First-principles data

germanium vacancy close to the interface between SiO2 and Si0.5Ge0.5(001) strained to the Si lattice constant, 4.9 Å into the Si0.5Ge0.5 from interface 2, at a site bonded to 2 Ge + 2 Si by TASK (remark: one site in one model; shallow levels aren't counted; a nearby site is lower; a lower state of another sort isn't counted; the defect moves or rebonds away from this site) -> stable charge with the Fermi level at the VBM of Si0.5Ge0.5 0.00 e, stable charge with the Fermi level at the CBM of Si0.5Ge0.5 -2 e